Calculations on the gas-phase dissociation PtCp(OH) → PtCp + OH with B2GP-PLYP-D3(BJ)//ωB97X-D3(BJ) (remark: not checked against measurements) yield a 0 K bond dissociation energy of 3.92 eV.
With r2SCAN-D4//ωB97X-D3(BJ), we obtain for the gas-phase dissociation HfCl4(AsH3) → HfCl4 + AsH3 (remark: not checked against measurements) a 0 K bond dissociation energy of 0.25 eV.
With PBE0-D3(BJ)//ωB97X-D3(BJ), we obtain for the gas-phase dissociation CoMe(CO)4 → CoMe(CO)3 + CO (remark: not checked against measurements; a ground state's spin is unsure) a 0 K bond dissociation energy of 1.25 eV.
With B2GP-PLYP-D3(BJ)//ωB97X-D3(BJ), we obtain for the gas-phase dissociation InMeCl2 → InCl2 + CH3 (remark: not checked against measurements) a 0 K bond dissociation energy of 2.61 eV.
With r2SCAN-D4//ωB97X-D3(BJ), we obtain for AlH(AsH₃)(g) dissociating to AlH(g) and AsH₃(g) (remark: not checked against measurements; the neutral has a lower form) a 0 K bond dissociation energy of 0.26 eV.
Calculations on the gas-phase dissociation Ta(NtBu)(NH2)3 → Ta(NtBu)(NH2)2 + NH2 with ωB97M-V//ωB97X-D3(BJ) (remark: not checked against measurements) yield a 0 K bond dissociation energy of 4.43 eV.
Calculations on the gas-phase dissociation B(CH2Ph)Cl2 → BCl2 + CH2Ph with PBE0-D3(BJ)//ωB97X-D3(BJ) (remark: not checked against measurements) yield a 0 K bond dissociation energy of 3.80 eV.
Calculations on the gas-phase dissociation AlH2(OEt) → AlH2 + OEt with r2SCAN-D4//ωB97X-D3(BJ) (remark: not checked against measurements; a structure keeps a stray imaginary mode) yield a 0 K bond dissociation energy of 4.63 eV.
Calculations on the gas-phase dissociation B(NHMe)3 → B(NHMe)2 + NHMe with ωB97M-V//ωB97X-D3(BJ) (remark: not checked against measurements) yield a 0 K bond dissociation energy of 5.14 eV.
Calculations on the gas-phase dissociation TeHPh → TePh + H with r2SCAN-D4//ωB97X-D3(BJ) (remark: not checked against measurements) yield a 0 K bond dissociation energy of 2.55 eV.
Calculations on homolytic cleavage of the Ir–Cl bond in gaseous IrCl with PBE0-D3(BJ)//ωB97X-D3(BJ) (remark: not checked against measurements) yield a 0 K bond dissociation energy of 3.49 eV.
With ωB97M-V//ωB97X-D3(BJ), we obtain for the gas-phase dissociation HfCl2(NMe2) → HfCl(NMe2) + Cl (remark: not checked against measurements; the spin-orbit correction may lower a closed shell slightly too much) a 0 K bond dissociation energy of 5.16 eV.